Computed values

Within HISS, substitutional F on the O site complexed with an O vacancy in alpha-Al2O3 (total magnetic moment 0 μB for q = -1 and 1 μB for q = -2) (remark: the same atoms are lower as another defect; such values missed their lab check) is found to have a Franck-Condon photoionization energy for electron release from charge -2 of 2.31 eV and a vertical emission energy for radiative hole capture at charge state -2 of 7.14 eV.

Within HSE06 hybrid DFT, substitutional Os on the Sn site in cassiterite (SnO2) (total magnetic moment 3 μB for q = +1 and 2 μB for q = 0) (remark: such energies were too low in their lab check) is found to have a Franck-Condon photoionization energy for electron release from charge 0 of 1.40 eV, a vertical emission energy for radiative hole capture at charge state 0 of 1.46 eV and an E_opt (vertical), hole photoionization to the valence band from charge +1 of 2.84 eV.

A vacancy of C in 3C-SiC (F-43m) (net spin 1 μB at charge +1 and 0 μB at charge 0) was studied in r2SCAN meta-GGA (remark: such energies were too low in their lab check), where its Franck-Condon photoionization energy for electron release from charge 0 equals 0.87 eV and its vertical emission energy for radiative hole capture at charge state 0 equals 0.85 eV.

Antisite O on the N sublattice in sinoite (Si2N2O) (μ_tot(q = -1) = 0 μB, μ_tot(q = -2) = 1 μB, q = -1 in a metastable atomic configuration) was studied in DD-r²SCAN (remark: one charge is never the lowest (negative U); such values missed their lab check), where its Franck-Condon photoionization energy for electron release from charge -2 equals 3.08 eV and its vertical emission energy for radiative hole capture at charge state -2 equals 4.97 eV.

Within HISS, substitutional Y on the Ca site in cubic CaF2 (μ_tot(q = 0) = 1 μB, μ_tot(q = -1) = 0 μB, q = 0 in a metastable atomic configuration) (remark: one charge is never the lowest (negative U); such values missed their lab check) is found to have a Franck-Condon photoionization energy for electron release from charge -1 of 2.64 eV and a vertical emission energy for radiative hole capture at charge state -1 of 7.95 eV.

Ga on Zn's site next to a vacancy of O in wurtzite ZnO (P63mc) (net spin 0 μB at charge +3 and 1 μB at charge +2, in a metastable form at charge +3) was studied in HISS (remark: one charge is never the lowest (negative U); the pair isn't bound at some charges; such values missed their lab check), where its Franck-Condon photoionization energy for electron release from charge +2 equals 3.17 eV and its vertical emission energy for radiative hole capture at charge state +2 equals 0.29 eV.

Substitutional Al on the Zr site in ordered Hf0.5Zr0.5O2 (#7) (total magnetic moment 2 μB for q = +1 and 1 μB for q = 0) was studied in HISS (remark: the same atoms are lower as another defect; the host also self-traps holes; such values missed their lab check), where its E_opt (vertical), hole photoionization to the valence band from charge +1 equals 2.55 eV.

A substitutional Pt dopant complexed with the Li interstitial in Si (total magnetic moment 1 μB for q = 0 and 2 μB for q = -1) was studied in r2SCAN meta-GGA (remark: the spin is unsure; such energies were too low in their lab check), where its Franck-Condon photoionization energy for electron release from charge -1 equals 0.16 eV and its vertical emission energy for radiative hole capture at charge state -1 equals 0.62 eV.

Within DD-r²SCAN, substitutional Ir on the Al site in AlN (total magnetic moment 1 μB for q = -3 and 0 μB for q = -4) (remark: an unsure charge correction; such values missed their lab check) is found to have a Franck-Condon photoionization energy for electron release from charge -4 of 1.34 eV and a vertical emission energy for radiative hole capture at charge state -4 of 5.31 eV.

Mo on Ti's site in tetragonal SrTiO3 (I4/mcm) (net spin 2 μB at charge 0 and 3 μB at charge -1) was studied in DD-r²SCAN (remark: depends on the cell's size; may include a distortion of the host itself; such values missed their lab check), where its Franck-Condon photoionization energy for electron release from charge -1 equals 1.48 eV and its vertical emission energy for radiative hole capture at charge state -1 equals 2.27 eV.

Substitutional Ta on the Hf site complexed with the H interstitial in baddeleyite-type HfO2 (μ_tot(q = +1) = 1 μB, μ_tot(q = 0) = 0 μB, q = +1 in a metastable atomic configuration) was studied in DD-r²SCAN (remark: one charge is never the lowest (negative U); a lower electronic state was found; such values missed their lab check), where its Franck-Condon photoionization energy for electron release from charge 0 equals 5.45 eV.

Zn on Ga's site next to a vacancy of As in zinc-blende GaAs (F-43m) (net spin 0 μB at charge 0 and 1 μB at charge -1, in a metastable form at charge 0) was studied in DD-r²SCAN (remark: one charge is never the lowest (negative U); such values missed their lab check), where its Franck-Condon photoionization energy for electron release from charge -1 equals 0.69 eV and its vertical emission energy for radiative hole capture at charge state -1 equals 0.66 eV.

Substitutional C on the Si site complexed with an O vacancy in low quartz (SiO2) (total magnetic moment 1 μB for q = -1 and 0 μB for q = -2) was studied in HSE06 hybrid DFT (remark: it has rearranged away from the named sites; such energies were too low in their lab check), where its Franck-Condon photoionization energy for electron release from charge -2 equals 1.65 eV and its vertical emission energy for radiative hole capture at charge state -2 equals 6.18 eV.

Within r2SCAN meta-GGA, substitutional Ti on the Y site in cubic Y2O3 (#206) (at the Y site with 6 O neighbors (average distance 2.28 Å), spin moment 1 μB in the 0 charge state and 2 μB in the -1 charge state) (remark: such energies were too low in their lab check) is found to have a Franck-Condon photoionization energy for electron release from charge -1 of 1.21 eV.

Within r2SCAN meta-GGA, substitutional N on the O site complexed with antisite Zn on the Ga sublattice in ZnGaInO4 (#10) (ordered-cation cell, O site, neighbours 1 Ga + 3 In, d_avg = 2.15 Å, M = 1 μB (q = +3), M = 2 μB (q = +2), metastable at q = +2) (remark: it has rearranged away from the named sites; an unsure charge correction; such energies were too low in their lab check) is found to have a Franck-Condon photoionization energy for electron release from charge +2 of 0.92 eV and a vertical emission energy for radiative hole capture at charge state +2 of 0.87 eV.

F on O's site in rutile TiO2 (P42/mnm) (net spin 0 μB at charge +1 and 1 μB at charge 0) was studied in HISS (remark: depends on the cell's size; such values missed their lab check), where its Franck-Condon photoionization energy for electron release from charge 0 equals 2.05 eV.